| Crystal | Space group | Case | Method | Remark | Substitution energy [eV] |
|---|---|---|---|---|---|
| Cu$_3$CoY$_4$ | #25 | Ni substitutional on Co, 1 in every 4 substituted | HSE06 | - | -1.38 |
| BeZnS2 | I-42d | Cu substituting for Zn, 1 in 8 | MACE-MPA-0 (machine-learned potential) | - | 1.23 |
| Sn$_2$Hf$_3$S$_3$Se$_7$ | #156 | As substitutional on S (site 2 of 3), 1 in every 9 substituted | HSE06+D3(BJ) | doubtful: it includes the strain energy of another functional's geometry | 3.08 |
| Zn$_3$Pd$_2$PtZr$_3$ | #157 | In substitutional on Pd, 1 in every 6 substituted | r²SCAN | - | 1.15 |
| TaNbMo5P7 | P3m1 | Cl substituting for P (site 2 of 7), 1 in 21 | PET-OMAD-S (machine-learned potential) | - | 2.18 |
| Ti$_2$WC$_2$Si | #156 | Zr substitutional on Ti (site 3 of 4), 1 in every 16 substituted | HSE06 | doubtful: the cells may differ in a second way, such as a distortion that only some of them made, so their differences needn't come from the stated change | 0.29 |
| AlCo$_2$YC | #63 | Rh substitutional on Co, 1 in every 12 substituted | PBEsol | - | -0.51 |
| MnCo2Sn | Fm-3m | Na substituting for Sn, 1 in 8 | AM05 | doubtful: it includes the strain energy of another functional's geometry | 3.92 |
| WH | P-3m1 | Mo substituting for W, 1 in 18 | PET-OMat-S (machine-learned potential) | - | -0.35 |
| Rh$_4$TiLa$_2$Si$_3$ | #21 | As substitutional on Si (4-fold site), 1 in every 9 substituted | r²SCAN+SOC | doubtful: it includes the strain energy of another functional's geometry | -0.23 |
| Al$_2$Ni$_3$Sr | #191 | Ge substitutional on Al, 1 in every 12 substituted | r²SCAN+SOC | - | -0.09 |
| Ni$_2$PtPdGe$_2$ | #99 | Ga substitutional on Ge (next to 4 Ni, 1 Pd and 4 Pt), 1 in every 8 substituted | PBEsol | - | -0.25 |
| Ba$_4$GeP | #123 | C substitutional on P, 1 in every 4 substituted | PBEsol | - | 4.63 |
| SnMo$_2$WS$_8$ | #187 | Se substitutional on S (site 1 of 4), 1 in every 24 substituted | MACE-MPA-0 (machine-learned potential) | doubtful: it includes the strain energy of another functional's geometry | 0.36 |
| Ti$_2$CaO$_4$ | #63 | Y substitutional on Ca, 1 in every 6 substituted | r²SCAN | - | -0.01 |
| cubic SnBaO$_3$ | - | Nb substitutional on Ba, 1 in every 8 substituted | r²SCAN | - | 5.29 |
| A15 AlNb$_3$ | - | Ir substitutional on Nb, 1 in every 24 substituted | r²SCAN+SOC | doubtful: it includes the strain energy of another functional's geometry | -1.59 |
| AlWO$_4$ | #12 | Ta substitutional on Al, 1 in every 6 substituted | PBEsol | - | 1.64 |
| MoN | #194 | Sr substitutional on Mo (site 1 of 2), 1 in every 16 substituted | r²SCAN+SOC | doubtful: it includes the strain energy of another functional's geometry | 1.61 |
| In$_5$AuLa | #123 | Cd substitutional on In (12-fold site), 1 in every 20 substituted | r²SCAN | - | 0.13 |
| MgAgZn | P-6m2 | Cd substituting for Zn, 1 in 12 | HSE06 | doubtful: it includes the strain energy of another functional's geometry | 0.09 |
| IrCo2NiAl4 | R-3m | Ge substituting for Al (next to 6 Al, 4 Co, 3 Ir and 1 Ni), 1 in 16 | r²SCAN | doubtful: it includes the strain energy of another functional's geometry | 1.41 |
| rhombohedral TiBaO$_3$ | - | Cd substitutional on Ti, 1 in every 7 substituted | WC | doubtful: it includes the strain energy of another functional's geometry | 9.50 |
| Hg$_3$SeTe$_2$ | #44 | Au substitutional on Hg (next to 2 Se and 2 Te), 1 in every 15 substituted | SevenNet-l3i5 (machine-learned potential) | - | 0.36 |